Simulation summary

A Ga atom (bonded to 4 O; 2.93 Å from the defect) at an O vacancy (charge 0; the missing O was bonded to 3 Ga; nearest metals Ga at 1.5 Å, Ga at 1.7 Å, Ga at 2.9 Å, Ga at 3.0 Å and Zn at 3.5 Å) in a-GaZnO (Ga:Zn = 5:1) was studied in LAK on r²SCAN geometries (remark: such values missed their lab check; a learned potential made the glass), where its ⁷¹Ga NMR quadrupolar coupling parameter C_Q equals 9.0 MHz.